Simulation summary

paraelectric LiTaO$_{3}$
functional: r2SCAN+rVV10
hole effective mass in the heaviest direction: 2.835 m_0
splitting between the top two valence bands at the VBM: 0.17 eV
N$_{v}$*K* (electrons): 8.0

CsKP$_{3}$ (Fmmm, orthorhombic)
functional: PBE
density ρ: 2.70 g/cm³
signed distance to the hull of all other phases (positive above): 6 meV per atom
cohesive energy per atom: 2.88 eV atom⁻¹

KNaBe2F6 (P1), gap: HSE06, wavelength: 589, thickness: 500
functional: r2SCAN+rVV10 with independent particles and HSE06's gap, at 589 nm
index of refraction at λ = 589 nm (if hν is below the direct bandgap): 1.32
refractive-index anisotropy Δn at 589 nm (when below the direct energy gap): 0.002

AgAlS$_{2}$ (P3m1, trigonal)
functional: r2SCAN
net magnetic moment μ: 0.0 Bohr magnetons per atom

Li$_{4}$MnOF$_{4}$ (I4/mmm, tetragonal)
functional: r2SCAN
average volume per atom: 9 A^3/atom

Ac$_{2}$BiSbO$_{2}$ (P$\bar{4}$m2, tetragonal)
functional: r2SCAN+rVV10
second-highest principal plasma energy divided by the highest: 1

LuBO$_{3}$ (R3, rhombohedral)
functional: r2SCAN
formation energy per atom: -3.3 eV atom⁻¹

SbI$_{3}$ (C2/m, monoclinic)
functional: r2SCAN+rVV10
density ρ: 5.02 g/cm³
cohesive energy per atom: 2.13 eV atom⁻¹
measured: SbI3 (R-3): cohesive energy = 1.73 eV per atom (heats of formation); SbI3 (rhombohedral, R-3): density = 4.92 g/cm³ (298 K)

InRhF$_{6}$ (R$\bar{3}$, rhombohedral)
functional: G₀W₀@r2SCAN (with r2SCAN's spin-orbit coupling added)
calculated lowest direct G₀W₀ quasiparticle gap including SOC: 5.13 eV
calculated difference between the direct and fundamental band gaps (G0W0+SOC): 0.06 eV

Sr$_{2}$CaMgSn$_{2}$ (P$\bar{4}$m2, tetragonal), temperature: 300, doping: 20
functional: scattering in proportion to the density of states in r2SCAN with spin-orbit coupling
Seebeck coefficient at 300 K and an electron concentration of 10²⁰ cm⁻³ with a scattering rate proportional to the density of states: -111 μV/K
Seebeck coefficient at 300 K and a hole concentration of 10²⁰ cm⁻³ (scattering rate proportional to the DOS): 25 μV/K

TaVFe4Al2 (P4/mmm), temperature: 300
functional: Boltzmann equation in PET-OMat (on a structure that the potential relaxed and DFT didn't)
phonon mean free path at 50% cumulative lattice thermal conductivity at 300 K (BTE, machine-learning potential): 73.1 nm

ScAg2 (I4/mmm)
functional: linear response in r2SCAN
electron-phonon coupling constant λ (r2SCAN): 0.15

MnMoN$_{2}$ (R3m, rhombohedral)
functional: r2SCAN
hole effective mass in the heaviest direction: 1.45 m_0
splitting between the top two valence bands at the VBM: 0.53 eV
minimum energy separation to the next conduction band for states near the CBM: 0.12 eV
smallest separation ΔE$_{min}$ to the next band for near-edge hole states: 0.44 eV

CsNaThTe$_{3}$ (Cmcm, orthorhombic), element: Cs
functional: PBEsol, harmonic
PBEsol frequency of the lowest zone-center optical mode (imaginary given as negative): 28 cm^-1
PBEsol maximum zone-center phonon frequency without the nonanalytic term: 228 cm^-1
PBEsol-calculated frequency of the lowest-lying cell-doubling phonon (negative for an unstable mode): 14 cm^-1
PBEsol minimum phonon frequency ω$_{min}$ (negative if imaginary, otherwise set to 0): 0 cm^-1
upper edge of the PBEsol phonon spectrum: 230 cm^-1
average phonon frequency (PBEsol): 95 cm^-1

MoPoO$_{4}$(SeO$_{3}$) (P3m1, trigonal)
functional: r2SCAN+D4
net magnetic moment μ: 0.0 Bohr magnetons per atom

Li$_{5}$CuN$_{2}$ (Pmmm, orthorhombic)
functional: r2SCAN
formation energy per atom: -0.4 eV atom⁻¹

LiMgIn$_{2}$ (P4/mmm, tetragonal)
functional: r2SCAN
C*$_{ab}$: 11
a* (+ red, − green): 8
b*: -7
smallest principal plasma frequency ħω_p: 7.78 eV
localised surface plasmon Q factor (−ε$_{1}$/ε$_{2}$) for 250 nm light: 2.29
R(250 nm): 75 %

GdFeH$_{6}$ (R$\bar{3}$m, rhombohedral)
functional: r2SCAN
formation energy per atom: -0.3 eV atom⁻¹

TaNbNF7 (Ima2)
functional: r2SCAN+D4
formation energy per atom: -3.0 eV atom⁻¹

ZrPtAl (Pnma, orthorhombic)
functional: r2SCAN, from the optical spectrum
conduction-electron plasma energy: 3.56 eV

MgCuSn (P42/mmc)
functional: r2SCAN
net magnetic moment μ: 0.0 Bohr magnetons per atom

CuS$_{2}$ (Pnnm, orthorhombic)
functional: r2SCAN+rVV10
formation energy per atom: -0.2 eV atom⁻¹

Sr2AlSn5 (P4/mmm)
functional: r2SCAN
average volume per atom: 27 A^3/atom

BiNbO$_{4}$ (P$\bar{1}$, triclinic)
functional: r2SCAN
density ρ: 7.37 g/cm³
signed distance to the hull of all other phases (positive above): 8 meV per atom
cohesive energy per atom: 5.64 eV atom⁻¹
measured: BiNbO4 (phase not stated): density = 7.297 g/cm³ (from XRD lattice parameters)